An ordered alloy with Si on 1 of 16 Cu sites in Cu (Fm-3m, No. 225) (charge-neutral Cu15Si supercell (Im-3m) under uniaxial tensile stress along [110]) was studied in DFT (r2SCAN), where its length of the most stretched Cu–Si bond at 0% tensile strain equals 2.522 angstrom, its length of the most stretched Cu–Si bond at 1% tensile strain equals 2.549 angstrom, its length of the most stretched Cu–Si bond at 2.5% tensile strain equals 2.590 angstrom, its length of the most stretched Cu–Si bond at 5% tensile strain equals 2.659 angstrom, its length of the most stretched Cu–Si bond at 6.2% tensile strain equals 2.693 angstrom and its length of the most stretched Cu–Si bond at 6.9% tensile strain equals 2.714 angstrom.